formula  symmetry  case  method  remark  mean electron effective mass [electron masses]  measured
BiTaO4  Cmmm  -  TPSS  -  0.64  -
CuIn2PS2  I-4m2  -  LAK  -  0.13  -
cubic perovskite cesium calcium fluoride  Pm-3m  +3% isotropic strain within the (001) plane  DFT (PBE)  -  0.47  -
Al4P3As  P-4m2  +2.25% biaxial strain in the (001) plane  mBJ  -  0.40  -
rutile (titanium dioxide)  -  4.5 GPa  mBJ  doubtful  0.82  TiO2 (anatase, I41/amd) at ambient pressure: electron mass = 1 m_e (smallest effective mass, slightly oxygen-deficient)
Ge2SSe  P1  -  rVV10  -  0.31  -
Na2MgSe2  Ibam  -2.4% uniaxial strain along [001]  DFT (PBEsol)  -  0.21  -
Li2Mg2NP  R3m  -  DFT (PBEsol)  -  0.19  -
rock salt silver chloride  -  -  DFT (PBE)  -  0.27  electron mass = 0.43 m_e (polaron)
ScInBi2O6  R3  +4.5% shear deformation between [0001] and [11-20]  r2SCAN meta-GGA  doubtful  0.74  -
Hg2Zn2S3Se  P3m1  -  GLLB-SC  -  0.09  -
HfTiSe4  P21/m  -  PBEsol+U  -  0.40  -